Computed values

| compound | case | method | remark | lower bound on log10 of the ratio of uptake rates, Cu(111) to Ta2O5, at 150 °C | lower bound on log10 of the ratio of uptake rates, Cu(111) to Ta2O5, at 250 °C | lower bound on log10 of the ratio of uptake rates, Cu(111) to Ta2O5, at 350 °C | upper bound of log_10(r_Cu(111)/r_Ta2O5), r = uptake rate, at 150 °C | upper bound of log_10(r_Cu(111)/r_Ta2O5), r = uptake rate, at 250 °C | upper bound of log_10(r_Cu(111)/r_Ta2O5), r = uptake rate, at 350 °C |
|---|---|---|---|---|---|---|---|---|---|
| Cu(111) (clean) vs. a-Ta2O5 (4.7 OH nm⁻²) | initial uptake of dimethylbis(methylcyclopentadienyl)hafnium with no inhibitor, precursor partial pressure 10 Pa | transition-state theory on r2SCAN+rVV10 (no better than guessing on published processes) | this method missed its lab check on sticking probabilities; first steps on ideal surfaces, not a film's selectivity; one patch of a glass that a learned potential made; the limits are for a further step that takes 1 s or no time; the slab has a lower form; this approach missed its lab check on selectivity; uptake on Cu(111) may be too high; uptake on Ta2O5 may be too high | -4.6 | -4.6 | -4.5 | 0.0 | -2.1 | -2.8 |